Calculated properties

crystal & symmetry & system & theory & remark & result \\
\hline
Sr$_2$Ir$_2$GaSn & P4mm & - & DFT-r2SCAN & - & density of states within about 0.2 eV of the Fermi level 0.506 states/eV per atom; Drude plasma energy (mean over directions) 2.882 eV; Drude plasma energy (in the basal plane) 2.973 eV; Drude plasma energy (along c) 2.690 eV; resistivity times mean free path, ρλ (mean over directions) 23.78 10⁻¹⁶ Ω m²; resistivity times mean free path, ρλ (in the basal plane) 21.96 10⁻¹⁶ Ω m² \\
Tl$_2$TiBr$_6$ & C2/m & keeping the Tl$_2$ZrBr$_6$ lattice & DFT-HSE06 & - & calculated smallest direct gap 2.653 eV \\
La2Ni2Ga & Immm & - & SevenNet-l3i5 (machine-learned potential) & without LO-TO splitting & highest zone-center phonon frequency 156 cm-1 \\
Al$_4$PAsSb$_2$ & Pmm2 & - & DFT-PBEsol & - & bulk modulus 65 GPa \\